First-principles data

When trigonal SnTe2 (tin ditelluride) [#164] is calculated with r2SCAN+rVV10, the formation enthalpy is -0.14 eV/atom. We ran PBE on NiAs-type MnSe [P63/mmc] and found that its computed electronic band gap is 0.07 eV. In experiments on MnSe (NaCl type, Fm-3m), the band gap is 2.5 eV.